First-principles data

| compound | method | remark | calculated Tauc-plot optical bandgap [eV] | index of refraction at 633 nm |
|---|---|---|---|---|
| non-crystalline magnesium silicon boron aluminum oxide (Si/(Mg+Si+B+Al) = 0.31, B/(Mg+Si+B+Al) = 0.19, Al/(Mg+Si+B+Al) = 0.12) | r²SCAN with HSE06's shift | a learned potential made the glass | 6.06 | 1.581 |
| non-crystalline hafnium niobium lanthanum titanium oxide (Nb/(Hf+Nb+La+Ti) = 0.22, La/(Hf+Nb+La+Ti) = 0.2, Ti/(Hf+Nb+La+Ti) = 0.1) | r²SCAN with HSE06's shift | a learned potential made the glass | 4.51 | 2.141 |